Simulation summary

We ran r²SCAN+D4 on a neutral copper interstitial defect in alpha-quartz silicon(IV) oxide (P3₁21) (27-atom cell) and found that its net spin magnetisation per cell is 1 μ_B and its max. atomic spin moment ms is 0.234 μ_B.
We ran HSE06 on Ni₄SnGeS₈ (F4̄3m) and found that its computed band gap is 0.00 eV.
We ran HSE06 on an aluminum-for-platinum substitution in PtSi₂ (Fm3̄m) (1 in 16) and found that its substitution energy is 3.54 eV.
When In₂Ga₂S₃Se₃ (100) (C2) (19.0 Å film) is calculated with HSE06, the electron affinity (EA) is 5.25 eV.
When an arsenic-for-tin substitution (next to 1 Ge, 1 Si and 2 Sn) in SnGe₂Si₄ (P1) (1 in 4) is calculated with PBEsol, the average DOS within approximately ±0.4 eV of the Fermi level is 0.190 states/eV per atom.
We ran r2SCAN on a neutral carbon interstitial defect in Ba₂TaRuO₆ (P4/mmm) (30-atom cell, from the pure elements) and found that its ΔEf is 3.24 eV.
When MgFe₄Rh₅ (110) (P4/mmm) (4.2 Å film) is calculated with HSE03, the average DOS within approximately ±0.2 eV of the Fermi level is 0.414 states/eV per atom, the electron spin polarization in an energy window around EF is -41.41 % and the max. atomic spin moment ms is 3.646 μ_B.
We ran PBEsol on Cs₂ThH₂S₄ (110) (P1̄) (9.8 Å film) and found that its specific surface energy is 0.34 J m-2.
We ran r²SCAN+SOC on Sc₅SnBi₄ (110) (I4/m) (6.6 Å film) and found that its computed band gap is 0.00 eV.
We ran r2SCAN on Mg₂Pd₃Zn (110) (P4/mmm) (6.3 Å film) and found that its average DOS within approximately ±0.2 eV of the Fermi level is 0.436 states/eV per atom.
We ran r2SCAN on Sc₅BiSb₃Te (Cm) and found that its formation energy is -1.13 eV atom⁻¹.
We ran r2SCAN on an isolated sheet of SnPt₃S₂Se₆ (remark: doubtful) and found that its ionization potential (IP) is 5.91 eV.
We ran HSEsol on Sr3Pt4Ge2 (C2/m) and found that its average DOS within approximately ±0.2 eV of the Fermi level is 0.338 states/eV per atom.
We ran PET-OMat-S (machine-learned potential) on InGaWO₆ (100) (P4̄2₁m) (9.4 Å film) and found that its specific surface energy is 0.94 J m-2.
We ran HSE06 on ScIrAl₂ (001) (Cmcm) (7.0 Å film) (remark: doubtful: it includes the strain energy of another functional's geometry) and found that its specific surface energy is 1.71 J m-2.
When neutral antisite tellurium on the zinc sublattice (next to 1 S and 3 Te) in ordered ZnS₀.₂₅Te₀.₇₅ (Amm2) (32-atom cell, from the pure elements) is calculated with AM05 (remark: doubtful: it includes the strain energy of another functional's geometry), the ΔEf is 2.37 eV.